| crystal | symmetry | case | functional | result | experiment |
|---|---|---|---|---|---|
| tetragonal Pd₂BaPSb | No. 99 | -1% biaxial strain parallel to (001) | DFT (PBE) | unit cell dimension a 4.364 Å; unit-cell parameter c 6.210 Å; density 7.062 g/cm³; mean nearest-neighbour distance 2.704 Å; d_min(Sb–first shell) 2.746 Å; first-shell Sb bond distance (max.) 2.749 Å | - |
| monoclinic Ni₇PdGe₄Si₄ | No. 6 | +1.6% [001] uniaxial strain | PET-MAD-S 1.6 (machine-learned potential) | strain energy 1.275 meV atom⁻¹; σ (uniaxial, tension positive) 1.918 GPa | - |
| tetragonal ordered Hf₀.₅Zr₀.₅O₂ | No. 115 | - | revPBE | formation energy -3.3 eV atom⁻¹ | - |
| cubic ZrBaO₃ | - | starting from the Amm2 structure | DFT (PBE) | lowest optical-branch frequency at the BZ center (negative for an imaginary mode) 98.93 1/cm; average electronic part of the relative permittivity 4.877; directionally averaged long-wavelength refractive index 2.208; n_e − n_o 0.000 | electronic permittivity = 4 |